| crystal | symmetry | system | experiment | method | result |
|---|---|---|---|---|---|
| FeCoNi4 | Pmmm, No. 47 | - | - | MACE-MPA-0 (machine-learned potential) | lowest ω_opt(Γ) (< 0 if imaginary) 102.9 cm^-1 |
| CO2 | P42/mnm | at 6 GPa | - | LDA | lowest ω_opt(Γ) (< 0 if imaginary) 171.8 cm^-1 |
| CuAu-ordered Ga2PAs | P-4m2 | +1% biaxial strain in the (001) plane | - | PBEsol | lowest ω_opt(Γ) (< 0 if imaginary) 87.15 cm^-1 |
| Rb2PtBrCl2I | Amm2 | - | - | PET-OMat-S (machine-learned potential) | lowest ω_opt(Γ) (< 0 if imaginary) 35.81 cm^-1 |
| Hf5Mn4Co | P4/mmm, No. 123 | - | - | MACE-MPA-0 (machine-learned potential) | lowest ω_opt(Γ) (< 0 if imaginary) 46.54 cm^-1 |
| SnSbAs2 | R3m, No. 160 | - | - | rVV10 | lowest ω_opt(Γ) (< 0 if imaginary) 27.27 cm^-1 |
| ScGaN2 | R-3m | - | - | PET-MAD-S 1.6 (machine-learned potential) | lowest ω_opt(Γ) (< 0 if imaginary) 142.8 cm^-1 |
| MgNa2SnS4 | P-42m, No. 111 | - | - | PBEsol | lowest ω_opt(Γ) (< 0 if imaginary) 73.45 cm^-1 |
| MgCdZn2Se2S2 | Cm, No. 8 | - | - | HSE06 | lowest ω_opt(Γ) (< 0 if imaginary) 44.34 cm^-1 |
| C6H10N22O4 | P-1, No. 2 | pressurized to 3 GPa | - | HSE06+D3(BJ) | lowest ω_opt(Γ) (< 0 if imaginary) 63.42 cm^-1 |
| K2TaNbO6 | P4/mmm, No. 123 | - | KTa0.5Nb0.5O3 (alloy): refractive index = 2.275 (film, at 488 nm) | r²SCAN | lowest ω_opt(Γ) (< 0 if imaginary) -193.1 cm^-1; mean high-frequency relative permittivity 5.317; long-wavelength refractive index n_∞ averaged over polarisation directions 2.306; birefringence (n_e − n_o) -0.004 |
| NaBaZrNbO6 | F-43m, No. 216 | - | - | MACE-MPA-0 (machine-learned potential) | lowest ω_opt(Γ) (< 0 if imaginary) -65.01 cm^-1 |
| MgAu5Hg2 | I4/mmm, No. 139 | - | - | r²SCAN | lowest ω_opt(Γ) (< 0 if imaginary) 27.51 cm^-1 |
| B2Al2NP3 | P3m1, No. 156 | - | - | PBEsol | lowest ω_opt(Γ) (< 0 if imaginary) 81.16 cm^-1 |
| CaTiPb2O6 | F-43m, No. 216 | - | - | SevenNet-0 (machine-learned potential) | lowest ω_opt(Γ) (< 0 if imaginary) -203.4 cm^-1 |
| LiMg2AlSe4 | I-4 | - | - | HSE12+SOC | lowest ω_opt(Γ) (< 0 if imaginary) 84.14 cm^-1 |
| HfIrAu | Cmcm, No. 63 | - | - | SevenNet-0 (machine-learned potential) | lowest ω_opt(Γ) (< 0 if imaginary) -26.06 cm^-1 |
| C6H13ClN2 | Cmc2_1, No. 36 | pressurized to 2 GPa | - | r2SCAN+D3(BJ) | lowest ω_opt(Γ) (< 0 if imaginary) 61.54 cm^-1 |
| AgCu2SbSe4 | I-42m, No. 121 | - | - | HSE06 | lowest ω_opt(Γ) (< 0 if imaginary) 33.03 cm^-1 |
| Ti2TlN | R3m, No. 160 | - | - | MACE-MPA-0 (machine-learned potential) | lowest ω_opt(Γ) (< 0 if imaginary) 68.09 cm^-1 |
| Mo3Hg | Pm-3n | - | - | PET-OMat-S (machine-learned potential) | lowest ω_opt(Γ) (< 0 if imaginary) 60.92 cm^-1 |